Formula	Symmetry	Theory	Formation energy per atom [eV/atom]
rhombohedral Ni3CuRhTa	R3m	DFT-HSE06	-0.17